Simulation summary

At the r2SCAN+rVV10 level, one Au adatom on strained Ag(111) (εxx = εyy = +3%) (remark: this method missed its lab check on metal adatoms) shows an atomic adsorption energy with respect to the isolated atom (negative means binding) of -3.195 eV. According to r2SCAN+rVV10, Pt/Cu(100) (single adatom, 3% biaxial compression) (remark: this method missed its lab check on metal adatoms) has an atomic adsorption energy with respect to the isolated atom (negative means binding) of -5.348 eV. At the r2SCAN+rVV10 level, a single Ta adatom on Mo(110) under 1.5% of biaxial compression (remark: this method missed its lab check on metal adatoms) shows an atomic adsorption energy with respect to the isolated atom (negative means binding) of -7.016 eV.